We ran PBEsol on NiCu3 [Cmme, orthorhombic] and found that its formation energy is 0.05 eV/atom.
When LaYO3 [P3m1] (-3.6% biaxial strain in the (11-20) plane) is calculated with PBE (remark: without LO-TO splitting), the highest zone-center phonon is 499 cm-1.
We ran PBE on ordered In0.6Ga0.2Al0.2Sb [P1, triclinic] (P1 ordering, 47% unlike pairs) and found that its energy relative to the Cm order with 37% unlike pairs is -2.270 meV/atom.
When AuCuO [Cmme] (at 6 GPa) is calculated with LDA, the longest distance from O to its first shell of neighbours is 2.009 Å and the change in volume is -5.394 %.
We ran PBEsol+D3 on MgSnO2 [P4mm, tetragonal] (P = 2 GPa) and found that its hole mass (harmonic mean over directions) is 0.856 m_e.
We ran r2SCAN on MoCrO6 [Amm2, orthorhombic] (+1.5% (001) biaxial strain, out-of-plane dimension fixed) and found that its mean distance to the nearest neighbour is 1.690 Å, its shortest distance from Cr to its first shell of neighbours is 1.592 Å and its longest distance from Cr to its first shell of neighbours is 1.786 Å.
When ordered In0.5Ga0.5N [P3m1, trigonal] is calculated with PET-OMAD-S (machine-learned potential), the shear modulus (Hill average) is 66.58 GPa, the Young's modulus (Hill average) is 174.0 GPa, the elastic constant C11 is 240.0 GPa, the elastic constant C12 is 109.1 GPa, the elastic constant C13 is 89.19 GPa and the elastic constant C33 is 300.1 GPa.
We ran rVV10 on Sn2SSe [Pmn21] and found that its lowest optical phonon at the zone centre (negative if imaginary) is 32.05 cm⁻¹.
We ran PET-OMAD-S (machine-learned potential) on Ti3C2Ge MAX phase ((0001) biaxial strain, ε = +0.8%) and found that its energy relative to the unstrained cell is 1.741 meV/atom and its mean in-plane stress, positive in tension is 2.873 GPa.
When wurtzite cadmium(II) telluride is calculated with LDA, the bulk modulus is 47 GPa. In experiments on CdTe (4-coordinated), the bulk modulus is 42 GPa.
When K2Pb2Se5 [C2/c, monoclinic] is calculated with PBE (remark: doubtful), the hole mass (harmonic mean over directions) is 0.754 m_e.
When C7Si5 [Cm, monoclinic] is calculated with PBE, the volume is 9.8 Å³/atom.
When ordered Cd0.5Zn0.5Se0.5Te0.5 [Pm, monoclinic] ((001) biaxial strain, ε = +2%) is calculated with HSE06@PBE, the calculated band gap is 1.29 eV.
We ran r2SCAN+SOC on ordered Hf0.5Zr0.5Si0.5Ge0.5O4 [I-4, tetragonal] and found that its calculated smallest direct gap is 4.757 eV.
We ran MS2 on ordered Hf0.5Ti0.5SiO4 [I-4m2, tetragonal] and found that its calculated smallest direct gap is 3.102 eV.
We ran PBE+D3(BJ) on ordered Hg0.5Cd0.5S [P3m1, trigonal] (fixed HgZnS2 cell) and found that its calculated smallest direct gap is 0.424 eV.
We ran rev-vdW-DF2 on Ge2Sc2Te5 [P-3m1, trigonal] (P-3m1 ordering, 14% unlike pairs) and found that its density of states within about 0.4 eV of the Fermi level is 0.220 states/eV per atom and its energy relative to the P-3m1 order with 29% unlike pairs is -10.22 meV/atom.
When Lu2Sc2Si3 [P-6m2, hexagonal] (P = 4 GPa) is calculated with PBEsol, the lattice constant a is 4.410 Å, the lattice constant c is 9.638 Å, the density is 5.360 g/cm³, the mean distance to the nearest neighbour is 2.574 Å, the shortest distance from Si to its first shell of neighbours is 2.410 Å and the longest distance from Si to its first shell of neighbours is 2.644 Å.
We ran r2SCAN+rVV10 on Rh3PtNi2Al6 [P4mm, tetragonal] ((001) biaxial strain, ε = -1.5%) and found that its density of states within about 0.4 eV of the Fermi level is 0.351 states/eV per atom, its energy relative to the unstrained cell is 2.341 meV/atom and its mean in-plane stress, positive in tension is -2.070 GPa.
We ran PBEsol on HfSiC2 [R3m, rhombohedral] (remark: doubtful: the cell is unstable against strain in DFT) and found that its elastic constant C11 is 291.5 GPa, its elastic constant C12 is 97.86 GPa, its elastic constant C13 is 99.72 GPa, its elastic constant C33 is 373.7 GPa and its elastic constant C44 is -15.18 GPa.
We ran MACE-MPA-0 (machine-learned potential) on LuAl2N3 [Immm, orthorhombic] and found that its volume is 10.2 Å³/atom.
When ordered Mg0.2Zn0.8S0.6Se0.4 [R3m, rhombohedral] ((0001) biaxial strain, ε = -2.4%) is calculated with PET-MAD-S 1.6+D3(BJ) (machine-learned potential), the energy relative to the unstrained cell is 10.53 meV/atom and the mean in-plane stress, positive in tension is -3.420 GPa.
When calcite-type aluminium orthoborate [R-3c, rhombohedral] is calculated with LDA (remark: doubtful: it includes the strain energy of another functional's geometry), the formation energy is -3.18 eV/atom.
When manganous sulfide [P6_3/mmc, hexagonal] is calculated with PBE, the density is 4.478 g/cm³, the mean distance to the nearest neighbour is 2.527 Å, the lattice constant a is 3.544 Å, the lattice constant c is 5.931 Å and the mean distance from the S site to its 6 nearest neighbours is 2.527 Å. As measured, MnS (Fm-3m) has a density of 4 g/cm³ (green form).
When BiBa2NbO6 [P4/mmm, tetragonal] is calculated with SevenNet-l3i5 (machine-learned potential), the elastic constant C44 is 37.62 GPa, the Poisson's ratio (Hill average) is 0.276, the longitudinal speed of sound in a polycrystal is 5.140 km/s, the transverse speed of sound in a polycrystal is 2.861 km/s and the elastic Debye temperature is 373.4 K.
We ran AM05 on ordered W0.5Mo0.5O3 [Cmmm, orthorhombic] (remark: doubtful: it includes the strain energy of another functional's geometry) and found that its formation energy is -2.01 eV/atom.
We ran GFN1-xTB (tight binding) on ordered Ge0.625Si0.375 [P3m1, trigonal] ((0001) biaxial strain, ε = +1.2%) and found that its volume is 23.7 Å³/atom.
We ran PBEsol on ZrSiC2 [P3m1] and found that its calculated smallest direct gap is 0.759 eV.
When Mo4MnFeB4 [P4/m, tetragonal] is calculated with PBEsol, the volume is 10.3 Å³/atom.
We ran PBE on KBiO2 [R-3m] and found that its density is 6.490 g/cm³, its mean distance to the nearest neighbour is 2.542 Å, its lattice constant a is 3.621 Å, its lattice constant c is 18.93 Å and its mean distance from the K site to its 6 nearest neighbours is 2.803 Å.
When MgCdNF [P3m1, trigonal] (P = 1.5 GPa) is calculated with PBEsol, the volume is 15.0 Å³/atom.
When CaNi2P2 [I4/mmm, tetragonal] (+3.6% uniaxial deformation along [001]) is calculated with PBE, the density of states within about 0.2 eV of the Fermi level is 0.472 states/eV per atom, the energy relative to the unstrained cell is 8.960 meV/atom and the uniaxial stress, positive in tension is 5.163 GPa.